monoclinic Th(TeO$_{3}$)$_{2}$(001) surface in P2$_{1}$/c was studied in DFT-r2SCAN, where its surface energy σ equals 0.58 J/m^2.
Within DFT-r2SCAN, orthorhombic Pd$_{2}$Te in Pnma is found to have a bulk modulus B$_{0}$ of 81 GPa.
Within DFT-r2SCAN, monoclinic cadmium sulfite in P2_1/c, #14 is found to have an E$_{b}$ (hydrogenic donor) of 282.5 meV, an effective Bohr radius of a hydrogenic donor of 3.5 Å and a static relative permittivity ε$_{r}$ screening a point charge of 8.1.
A Na$_{\mathrm{Mg}}$ center in rhombohedral MgTiN$_{2}$ in R$\bar{3}$m was studied in a hydrogen-like model (on r2SCAN's band mass) (remark: a hydrogen-like estimate), where its acceptor CTL w.r.t. VBM equals 0.00 eV and its energy separation between the deepest defect level and the nearest band edge equals 0.00 eV.
Within DFT-r2SCAN, monoclinic Cu$_{2}$TiSe$_{3}$ in C2/m is found to have a net magnetic moment μ of 0.00 Bohr magnetons per atom.
tetragonal Y$_{4}$Sn$_{2}$C(001) surface in I4/mmm (sites: 1) was studied in RPA, on RPBE's structures, where its H adsorption energy (RPA) equals 0.43 eV, its adsorption energy of CO in the random phase approximation equals -0.44 eV and its E$_{ads}$(H) − E$_{ads}$(CO) (RPA) equals 0.86 eV.
rhombohedral BaGeF$_{6}$ in R$\bar{3}$m was studied in r2SCAN+U, where its net magnetic moment μ equals 0.00 Bohr magnetons per atom.
Within DFT-r2SCAN, orthorhombic Sc$_{4}$GeS$_{2}$ in Cmcm is found to have a volume per atom of 19.4 Å³/atom.
The dilute limit of Si doping in hexagonal MoRu$_{3}$ in P$\bar{6}$m2 was studied in DFT-r2SCAN, where its solution energy of Si equals -1.12 eV, its solution energy of Si at the solubility limit equals 0.31 eV and its ΔV$_{rel}$(Si) equals -3.0 Å^3.
Within DFT-r2SCAN, tetragonal K$_{3}$W$_{2}$N$_{5}$ in I4$_{1}$ is found to have a ρ$_{calc}$ of 4.71 g/cm^3, an energy relative to competing phases of -28 meV per atom and an E$_{coh}$ of 4.88 eV/atom.
Within DFT-r2SCAN, the (10-1) surface of CoTi7(CO3)16 in P-1 (remark: may be polar) is found to have a surface energy σ of 0.54 J/m^2.
Within DFT-r2SCAN, orthorhombic HfTiO$_{4}$(110) surface in Cmmm is found to have a surface energy σ of 1.25 J/m^2.